Compound; Theory; ZPL [eV]; Huang–Rhys vibronic coupling parameter S; Radiative lifetime τ_rad [ns]; Permanent dipole moment change Δμz [D]
neutral OV in zinc-blende SiC at a lattice strain of (+0.3, +0.3, 0)%; r2SCAN; 1.427; 1.92; 21.5; -1.58